Simulation summary

* cyclo[CH₂CH₂CH₂CHCH]* + * → cyclo[CH₂CH₂CHCHCH]* + H* on NiSi(111) (Ni/Si-terminated): r²SCAN+rVV10//rev-vdW-DF2 (remark: not checked against measurements) ΔEr (each adsorbed species calculated separately) -0.77 eV
* polar orthorhombic (Pca21) ZrO₂ with C on 3.12% of the cation sites, stress-free boundary conditions, one quasirandom Zr₃₁CO₆₄ simulation cell, whole-cell polarization switching that swaps polar and spacer layers: r²SCAN+rVV10 (remark: not checked against measurements) polarization switching barrier 72.3 meV per formula unit, total energy change on polarization reversal with the dopant configuration frozen 58.5 meV per formula unit, Psp (half the switching charge along c) 46.8 μC/cm2
* reaction MoO(acac)2(OH)* → MoO2(acac)2* + H* on Mo(321), acac: acetylacetonate: harmonic transition-state theory on rev-vdW-DF2 (remark: this method missed its lab check on barriers; a lower minimum than the products' lies just after the saddle) log10(k_rev/s⁻¹) at 300 °C, per site at unit coverages 7.5
* monoclinic (P21/c) HfO2 with V on 6.25% of the cation sites and N on 3.12% of the anion sites, stress-free, one quasi-random Hf30V2O62N2 cell: DFT-LDA (remark: not checked against measurements) calculated band gap Eg (counting any defect levels) 2.2 eV
* the Si vacancy on Hf/Si-terminated CuAl2-type Hf2Si(101), ideal cut, lowest-energy termination: RPBE + transition-state theory with r²SCAN vibrations (remark: the same calculation in r2SCAN missed its lab check on pure metals' adatoms; this ideal face wouldn't be stable in equilibrium) log10 of the surface-defect hopping diffusivity in cm²/s at 300 °C, parallel to [1̄1̄1] -19.4, log10 of the mass-transfer surface diffusivity δs·Ds in cm^3/s along [1̄1̄1] at 100 °C, stoichiometric composition -56.4, log10 of the mass-transfer surface diffusivity δs·Ds in cm^3/s along [1̄1̄1] at 300 °C, stoichiometric composition -39.6, log10 of the mass-transfer surface diffusivity δs·Ds in cm^3/s along [1̄1̄1] at 400 °C, stoichiometric composition -35.0
* ZnInGaO4 [R3m], interstitial F, ordered model, charge -1, no free-carrier scattering, 1e20 defects/cm³, averaged over directions: HSE06 (partly with r²SCAN force constants) + T-matrix and Boltzmann transport (remark: the same calculation in r2SCAN missed its lab check on dopants that give free carriers; the defect's scattering is probably a little low; the real, disordered material conducts heat much less well) lattice thermal conductivity κL at 200 K 34.2 W/m·K, lattice thermal conductivity κL at 400 K 15.5 W/m·K, lattice thermal conductivity κL at 600 K 10.1 W/m·K
* gas-phase formation of SiH(CH₃)₃ and BH₂CH₃ from Si(CH₃)₄ and BH₃ via ligand exchange: transition-state theory with Eckart tunneling on r²SCAN-D4//ωB97X-D3(BJ) (remark: not checked against measurements) log₁₀ of the rate coefficient in cm³ molecule⁻¹ s⁻¹ at 100 °C in the high-pressure limit -19.5, log₁₀ of the rate coefficient in cm³ molecule⁻¹ s⁻¹ at 200 °C in the high-pressure limit -18.2, log₁₀ of the rate coefficient in cm³ molecule⁻¹ s⁻¹ at 300 °C in the high-pressure limit -17.4, log₁₀ of the rate coefficient in cm³ molecule⁻¹ s⁻¹ at 400 °C in the high-pressure limit -16.7
* Si₃₆N₂₂C₂₈H₅₄ model of a-SiCN:H at 39 at% H, reaction Si-CH3 + HBr → Si-Br + CH4 of one molecule with one Si-CH3 bond, one bond selected for low ETS, r = 1.87 Å, θ(Si–C–X) = 111°/111°/112°, nearest neighbors of attacked Si: 1 N and 3 C, of leaving C: 3 H and 1 Si: transition-state theory on r²SCAN+rVV10 (remark: not checked against measurements; the glass is a bond-switching model; the highest of 2 saddles; a higher saddle may lie on the way; no tunnelling or back reaction) log10 of the pre-exponential factor in s⁻¹ at 25 °C, including the zero-point contribution 13.1, decadic logarithm of the rate coefficient in s⁻¹ for a molecule in the site neighbouring the bond at 400 °C 7.4, reaction rate per bond at 400 °C in equilibrium with a gas reservoir at 1 bar (log10 of the value in s⁻¹) 2.2, log10 of the pre-exponential factor in s⁻¹ at 400 °C, including the zero-point contribution 12.5, decadic logarithm of the rate coefficient in s⁻¹ for a molecule in the site neighbouring the bond at 900 °C 9.4, reaction rate per bond at 900 °C in equilibrium with a gas reservoir at 1 bar (log10 of the value in s⁻¹) 3.8
* isolated Y⁰–Mo⁰ atom pair, lowest-energy state found, with respect to the isolated atoms: scalar-relativistic PBE0 (remark: not checked against measurements) potential energy of interaction with the atoms 0.7 Å apart 804.5 eV, potential energy of interaction with the atoms 0.8 Å apart 498.8 eV, potential energy of interaction with the atoms 0.9 Å apart 309.2 eV, potential energy of interaction with the atoms 1 Å apart 192.0 eV, potential energy of interaction with the atoms 1.1 Å apart 119.4 eV, potential energy of interaction with the atoms 1.2 Å apart 74.55 eV
* Al₂O₃(0001) (α phase, clean surface), surface O atom (bonded to 3 Al, and to Mo of the adsorbate; 0.2 Å below the adsorbate-free surface's top heavy atom) beside the adsorbed product of the step MoF6 → MoF5* + F*, surface coverage 0.73 nm⁻²: r²SCAN ΔSCF on r²SCAN+rVV10 geometries (remark: its lab check passed, but had no case like this; the product may have lower forms; less sure, as electrons probably drifted into a level that the hole pulls down) O 1s binding energy (referenced to the vacuum level of the adsorbate-free surface, calibrated to one measured line) 536.76 eV, O 1s CLS relative to the substrate component 1.42 eV, final-state contribution to the O 1s core-level shift relative to the substrate peak -0.37 eV
* tetragonal BaAg₂Ge₂ [I4/mmm, #139], r²SCAN geometry: r²SCAN+SOC + Boltzmann transport with a constant relaxation time (remark: the same calculation in r2SCAN missed its lab check on Hall coefficients for a constant mean free path) weak-field ordinary Hall coefficient at 295 K with the magnetic field along the a axis 0.458 ×10⁻¹⁰ m³/C, ordinary weak-field Hall coefficient at 295 K with the field along the c axis (negative for electron-like carriers) -0.487 ×10⁻¹⁰ m³/C, directional mean of the ordinary Hall coefficient for ωcτ ≪ 1 at 295 K (RH < 0 for electrons) 0.143 ×10⁻¹⁰ m³/C
* native oxide of molybdenum, modeled as amorphous MoO₃ with 4.1 OH per nm², (cyclopentadienyl)tris(dimethylamido)hafnium adsorbed, supercell area of 1.46 nm²: transition-state theory on r²SCAN+rVV10 (remark: not checked against measurements; an electron probably moves on adsorption; one patch of a glass that a learned potential made) Arrhenius activation energy of molecular desorption at 250 °C 1.38 eV, log10 of the prefactor of molecular desorption in s⁻¹ at 250 °C 20.8, common logarithm of k_des in s⁻¹ for the molecularly adsorbed species leaving intact at 150 °C 4.4, common logarithm of k_des in s⁻¹ for the molecularly adsorbed species leaving intact at 250 °C 7.5, common logarithm of k_des in s⁻¹ for the molecularly adsorbed species leaving intact at 350 °C 9.6, common logarithm of k_des in s⁻¹ for the molecularly adsorbed species leaving intact at 450 °C 11.1
* an extra Ti atom in amorphous Ti42Si8N50, relaxed from the largest voids, mean over sites: DFT (r2SCAN) (remark: this method missed its lab check; a learned potential made the glass; single hops understate the barrier to diffusion) minimum single-hop barrier 1.45 eV, E_sol(TS) of the lowest-barrier hop, ref. bulk Ti -0.09 eV
* NH₂ on Rh(111) with 6.0 preadsorbed NH per nm², A = 1.01 nm²: r²SCAN+rVV10//rev-vdW-DF2 (remark: the same calculation in rev-vdW-DF2 missed its lab check on clean surfaces; the slab's lower magnetic state isn't used) formation energy relative to NH₃(g) and H₂(g) -0.13 eV, change in adsorption energy relative to the clean surface (positive = weaker binding) 0.45 eV
* wurtzite Al₀.₇₅Sc₀.₂₅N with Mg on 4.17% of the cation sites and O on 4.17% of the anion sites, no applied stress, one SQS realization with cell contents Al₃₄Sc₁₂Mg₂N₄₆O₂: DFT-LDA clamped static relative permittivity perpendicular to the c axis 9.37, static dielectric tensor component ε33 at fixed strain 12.80
* an isolated pair of neutral Al and Fe atoms, lowest electronic state found, spin-unrestricted: scalar-relativistic r²SCAN twice the total spin projection (2S_z) at 0.45 Å 1, twice the total spin projection (2S_z) at 0.5 Å 1, twice the total spin projection (2S_z) at 0.6 Å 1, twice the total spin projection (2S_z) at 0.7 Å 1, twice the total spin projection (2S_z) at 0.8 Å 1, twice the total spin projection (2S_z) at 0.9 Å 1
* B2 CuBe, r²SCAN geometry: DFT (PBEsol) average carrier speed at the Fermi level 11.6 ×10⁵ m/s
* gas-phase dissociative ionization e⁻ + Ta(NtBu)(NEt2)2 → Ta(NEt2)2⁺ (rearranged) + NtBu + 2 e⁻: B2GP-PLYP-D3(BJ)//ωB97X-D3(BJ) (remark: not checked against measurements; a ground state's spin is unsure) thermodynamic threshold energy at 0 K 11.67 eV
* amorphous mixed oxide of indium, gallium and zinc in the atomic proportions 1:2:1, O atom (bonded to 2 In and 1 Ga; 3.76 Å from the defect) at an O vacancy (charge +2; the missing O was bonded to 1 In and 2 Ga; nearest metals In at 1.8 Å, Ga at 2.1 Å, Ga at 2.9 Å, Zn at 3.2 Å and Ga at 3.3 Å): DFT (r2SCAN) (remark: such values missed their lab check; a learned potential made the glass) C_Q(¹⁷O) 6.57 MHz, EFG asymmetry parameter η 0.28
* amorphous mixed oxide of indium, gallium and zinc in the atomic proportions 4:1:1, In atom (bonded to 6 O at 2.09 to 2.35 Å), defect-free, melt-quenched sample 3: HSE06 on r²SCAN geometries (remark: such values missed their lab check, which had only other elements; a learned potential made the glass) QCC C_Q for In-115 -269 MHz
* Si2N2O [Cmc21], B on Si's site, charge 0, spin 1/2, about C1 symmetry, nucleus: O with 1 B at 1.45 Å and 1 Si at 1.62 Å, 2.45 Å from the atom with the most spin: DD-PBE0 on HSE06 geometries isotropic hyperfine parameter a for ¹⁷O -19.7 MHz, anisotropic ¹⁷O hyperfine coupling constant b (A∥ = a + 2b) -6.61 MHz, oxygen-17 quadrupole coupling constant (QCC) -6.60 MHz, atomic spin population (Voronoi partitioning) 0.036 electrons
* Ga-doped rutile TiO₂ with 2 Ga replacing Ti and 1 O vacancy per 8 formula units, lowest-energy configuration found, (110) film coherently strained to IrO₂, space group P1: DFT (PBEsol) (remark: not checked against measurements; for one orientation of the dopants) wavenumber of the lowest-lying optic mode at the Brillouin-zone centre (23-atom cell, no LO–TO splitting) 70 cm⁻¹, frequency of the highest zone-center optical mode (23 atoms per cell, no LO/TO splitting) 811 cm⁻¹
* additional N atom in a-WN, averaged over supercells, no ZPE correction: DFT (r2SCAN) (remark: not checked against measurements; a cell of the glass isn't fully settled; a saddle's energy may be too low, if the glass itself settled; one hop may have a higher saddle; leaves out a cell with no converged saddle; exchange with the host's own atoms wasn't searched, and may be easier; for H in metallic glasses such barriers are mostly above the measured ones; a learned potential made the glass) activation energy of permeability (per atom, from N₂ gas) 2.19 eV, Ea,diff 2.76 eV
* clean W(110), reaction [I]* + HfCl4 → Cl* + [I]HfCl3 at a full inhibitor layer of iodoethane (bound by EtI → C2H4* + I* + ½ H2; 2.7 per nm²), 10 Pa gas pressure, 1.48 nm² cell: transition-state theory on optB88-vdW//r²SCAN+rVV10 (remark: not checked against measurements; no saddle was found; the products lie above the transition state; with estimated vibrations) log10 of the reaction probability per surface collision at 250 °C -6.8